Simulation summary

crystal  system  theory  remark  in-plane surface stress τ in the direction of the 5.06 Å cell vector (positive in tension) [N/m]  surface stress σs perpendicular to the 5.06 Å cell vector (negative if compressive) [N/m]  absolute in-plane shear surface stress parallel to the 5.06 Å cell edge [N/m]
unsupported 8-cation-layer Hf0.5Zr0.5O2 (112) slab cleaved from the tetragonal P42/nmc phase  Miller indices referred to a 3.6 × 3.6 × 5.2 Å cell, alternating Hf and Zr planes, 5 H2O adsorbed per 37 Å² cell on each surface  r²SCAN+rVV10  not checked against measurements; it may have no barrier to the lower form; only metastable  -0.68  -0.95  0.60